Calculated properties

When a Li-for-Zn substitution (site 2 of 3) in Ba2Zn4In3Sn [P-4m2] (1 in 16) is calculated with HSE12, the density of states N(E) averaged over approximately EF ± 0.4 eV is 0.342 states/eV per atom. We ran DFT (PBEsol) on a Sr-for-Ba substitution (9-fold site) in Ba5Al5P [P-6m2] (1 in 15) and found that its density of states N(E) averaged over approximately EF ± 0.4 eV is 0.414 states/eV per atom. We ran HSE06 hybrid DFT on a neutral Sc monovacancy (12-fold site) in Sc8Te [P-62m] (27-atom cell) and found that its density of states N(E) averaged over approximately EF ± 0.4 eV is 0.722 states/eV per atom. We ran DFT (PBEsol) on a neutral O monovacancy (4-fold site) in hexagonal plutonium sesquioxide (30-atom cell) (remark: doubtful) and found that its density of states N(E) averaged over approximately EF ± 0.4 eV is 1.766 states/eV per atom and its spin polarization ratio near the Fermi energy is 99.46 %. We ran r2SCAN meta-GGA on Zn2PbSnTe4 [P2/m] and found that its density of states N(E) averaged over approximately EF ± 0.4 eV is 0.219 states/eV per atom. When a neutral Rh monovacancy in V6RhPd [Pm-3] (32-atom cell) is calculated with DFT-LDA, the density of states N(E) averaged over approximately EF ± 0.4 eV is 1.241 states/eV per atom. When a Si-for-Sn substitution (site 4 of 4) in Au5Cu3Sn8 [P-3m1] (1 in 24) is calculated with DFT (PBEsol), the density of states N(E) averaged over approximately EF ± 0.4 eV is 0.349 states/eV per atom. When Sc2Pt3IrGe4 [C222] is calculated with DFT-LDA, the density of states N(E) averaged over approximately EF ± 0.4 eV is 0.457 states/eV per atom. When a neutral Ge monovacancy in Mg4Ag3Ge [R-3m] (32-atom cell) is calculated with DFT (PBEsol), the density of states N(E) averaged over approximately EF ± 0.4 eV is 0.309 states/eV per atom. When a neutral Te monovacancy (site 1 of 5) in PtSeTe [P3m1] (45-atom cell) is calculated with r2SCAN meta-GGA, the density of states N(E) averaged over approximately EF ± 0.4 eV is 0.329 states/eV per atom. When WMn4Al [F-43m] is calculated with r2SCAN meta-GGA, the density of states N(E) averaged over approximately EF ± 0.4 eV is 0.750 states/eV per atom, the spin polarization ratio near the Fermi energy is 49.29 % and the highest spin magnetic moment among all atomic sites is 1.406 μ_B. We ran r2SCAN meta-GGA on a neutral Zn monovacancy in Mg7Zn [P3m1] (72-atom cell) and found that its density of states N(E) averaged over approximately EF ± 0.4 eV is 0.328 states/eV per atom. We ran HSEsol on La9Co2Sn3 [P-3m1] and found that its density of states N(E) averaged over approximately EF ± 0.4 eV is 0.685 states/eV per atom. We ran HSE06 hybrid DFT on a Br-for-Se substitution (site 1 of 2) in Ta2WSe2Te4 [P3m1] (1 in 8) (remark: doubtful: the cells may differ in a second way, such as a distortion that only some of them made, so their differences needn't come from the stated change) and found that its density of states N(E) averaged over approximately EF ± 0.4 eV is 0.463 states/eV per atom. When a neutral Si monovacancy (site 2 of 5) in SnSi5C4Ge2 [Pm] (24-atom cell) is calculated with DFT-LDA (remark: doubtful), the density of states N(E) averaged over approximately EF ± 0.4 eV is 0.146 states/eV per atom. When Ni3C (nickel carbide) [R-3c] is calculated with DFT-LDA, the density of states N(E) averaged over approximately EF ± 0.4 eV is 0.623 states/eV per atom.